Calculated properties

Formula & System & Functional & Result \\
\hline
pre-reaction complex in the gas-phase reaction of HfCl₄ with B(OH)(OSiH₃)₂ to give Hf(OB(OSiH₃)₂)Cl₃ and HCl & singlet; second reactant: a molecular model of boron's hydroxyl; surface modeled: silica & ωB97X-D3(BJ) & entropy change from the isolated reactants at 298 K and 1 bar -159.4 J/(mol K); Hirshfeld group charge Q of the atoms originating from the first reactant -0.15 e \\
product complex for the gas-phase ligand-exchange reaction PtCl₂(CO)₂ + AlH(CH₃)₂ → PtHCl(CO)₂ + Al(CH₃)₂Cl & singlet & ωB97X-D3(BJ) & entropy change from the isolated reactants at 298 K and 1 bar -161.8 J/(mol K); additional inter-reactant Cl–Al bond distance 2.39 Å; Cl-Al Mayer bond order (extra bond between the reactants) 0.49; Hirshfeld group charge Q of the atoms originating from the first reactant 0.07 e \\
reactant complex (RC) for the abstraction HfI₄(g) + SiH₃(g) → HfI₃(g) + SiH₃I(g) & doublet & ωB97X-D3(BJ) & entropy change from the isolated reactants at 298 K and 1 bar -143.0 J/(mol K); additional inter-reactant Hf–Si bond distance 2.95 Å; Hf-Si Mayer bond order (extra bond between the reactants) 0.38; Hirshfeld group charge Q of the atoms originating from the first reactant 0.02 e; integrated spin density on the atoms of reactant 1 0.49 \\
reactant complex of the gas-phase reaction Hf(CH3CH(CH3)O)4 + SiH3OH → Hf(CH3CH(CH3)O)3(OSiH3) + CH3CH(CH3)OH & singlet; second reactant: a molecular model of a lone silanol, in its smallest model; surface modeled: silica & ωB97X-D3(BJ) & entropy change from the isolated reactants at 298 K and 1 bar -222.8 J/(mol K); additional inter-reactant O–Si bond distance 1.97 Å; O-Si Mayer bond order (extra bond between the reactants) 0.50; Hirshfeld group charge Q of the atoms originating from the first reactant 0.07 e \\
intermediate formed when Rh(CH₂CHCH₂)(CO)₂ undergoes gas-phase ligand exchange with AlH₃ to yield RhH(CO)₂ and AlH₂(CH₂CHCH₂) & singlet, with both the old and the new bonds & ωB97X-D3(BJ) & entropy change from the isolated reactants at 298 K and 1 bar -145.3 J/(mol K); additional inter-reactant Rh–Al bond distance 2.72 Å; Rh-Al Mayer bond order (extra bond between the reactants) 0.31; Hirshfeld group charge Q of the atoms originating from the first reactant 0.17 e \\
the reactant complex of the gas-phase ligand exchange SiH2I2 + Al(C2H5)3 → SiHI2CH2CH3 + AlH(C2H5)2 & singlet & ωB97X-D3(BJ) & entropy change from the isolated reactants at 298 K and 1 bar -177.2 J/(mol K); additional inter-reactant I–Al bond distance 2.90 Å; I-Al Mayer bond order (extra bond between the reactants) 0.30; Hirshfeld group charge Q of the atoms originating from the first reactant 0.26 e \\
the reactant complex of the gas-phase oxidative addition NiCl2 + HCl → NiHCl3 & triplet & ωB97X-D3(BJ) & entropy change from the isolated reactants at 298 K and 1 bar -102.7 J/(mol K); Hirshfeld group charge Q of the atoms originating from the first reactant -0.22 e; integrated spin density on the atoms of reactant 1 1.94 \\
an intermediate of the gas-phase ligand exchange Pt(CH2CHCH2)2 + SiH2Cl2 → Pt(CH2CHCH2)Cl + SiH2ClCH2CHCH2 & singlet, whose only reacting bonds are the old Pt-C and the new Pt-Cl & ωB97X-D3(BJ) & entropy change from the isolated reactants at 298 K and 1 bar -159.5 J/(mol K); additional inter-reactant Pt–Si bond distance 2.30 Å; Pt-Si Mayer bond order (extra bond between the reactants) 0.84; Hirshfeld group charge Q of the atoms originating from the first reactant 0.43 e \\
gas-phase RhH(CO)₄ + SiH₂ → Rh(SiH₃)(CO)₄ insertion intermediate & singlet, with both the old and the new bonds & ωB97X-D3(BJ) & entropy change from the isolated reactants at 298 K and 1 bar -131.7 J/(mol K); Hirshfeld group charge Q of the atoms originating from the first reactant 0.23 e \\
product complex of the gas-phase protolysis Ir(acac)(cod) + CH3OH → Ir(CH3O)(cod) + Hacac & singlet; Hacac: acetylacetone (enol), acac: acetylacetonate, cod: 1,5-cyclooctadiene & ωB97X-D3(BJ) & entropy change from the isolated reactants at 298 K and 1 bar -159.2 J/(mol K); Hirshfeld group charge Q of the atoms originating from the first reactant 0.17 e \\
pre-reactive complex for the oxidative addition reaction Pt(CH₃)₂ + CH₃CH₂I → Pt(C₂H₅)(CH₃)₂I in the gas phase & singlet & ωB97X-D3(BJ) & entropy change from the isolated reactants at 298 K and 1 bar -153.2 J/(mol K); Hirshfeld group charge Q of the atoms originating from the first reactant -0.18 e \\
reactant-side complex (HfCl₄ + C₆H₅OH → Hf(OC₆H₅)Cl₃ + HCl, gas phase) & singlet; second reactant: a molecular model of a phenolic hydroxyl; surface modeled: an oxidised carbon mask, or a resist & ωB97X-D3(BJ) & entropy change from the isolated reactants at 298 K and 1 bar -154.4 J/(mol K); Hirshfeld group charge Q of the atoms originating from the first reactant -0.21 e \\
precursor complex for the gas-phase RhCl(PF₃)₂ + SiH₂ → Rh(SiH₂Cl)(PF₃)₂ insertion & singlet & ωB97X-D3(BJ) & entropy change from the isolated reactants at 298 K and 1 bar -157.3 J/(mol K); additional inter-reactant Rh–H bond distance 1.72 Å; Rh-H Mayer bond order (extra bond between the reactants) 0.41; Hirshfeld group charge Q of the atoms originating from the first reactant 0.08 e \\
the reactant complex of the gas-phase insertion Pt(MeCp)(CH3)3 + SiH2 → Pt(SiH2CH3)(MeCp)(CH3)2 & singlet & ωB97X-D3(BJ) & entropy change from the isolated reactants at 298 K and 1 bar -187.6 J/(mol K); Hirshfeld group charge Q of the atoms originating from the first reactant 0.24 e \\
reactant-side complex (HF + Si(NH₂)₄ → NH₃ + SiF(NH₂)₃, gas phase) & singlet; second reactant: a molecular model of an amino group; surface modeled: silicon nitride & ωB97X-D3(BJ) & entropy change from the isolated reactants at 298 K and 1 bar -120.0 J/(mol K); Hirshfeld group charge Q of the atoms originating from the first reactant -0.16 e \\
reactant complex of the gas-phase abstraction Ir(acac)(cod) + OH → Ir(cyclo[CH2CH2CHCHCH2CHCHCH])(acac) + H2O & doublet; acac: acetylacetonate, cod: 1,5-cyclooctadiene & ωB97X-D3(BJ) & entropy change from the isolated reactants at 298 K and 1 bar -141.4 J/(mol K); additional inter-reactant Ir–O bond distance 2.08 Å; Ir-O Mayer bond order (extra bond between the reactants) 0.84; Hirshfeld group charge Q of the atoms originating from the first reactant 0.28 e; integrated spin density on the atoms of reactant 1 0.79 \\